DFT results

[rMGGAC] HfZrRh2As2 (R3m) (remark: doubtful): electron band mass = 0.43 m0
[LDA] Cu2CdTiS2Se2 (Fmm2): electron band mass = 0.81 m0
[r²SCAN] BeZn3SSe3 (P3m1): electron band mass = 0.18 m0
[r²SCAN] Zr4PdPt3Ge4 (P-43m): electron band mass = 0.92 m0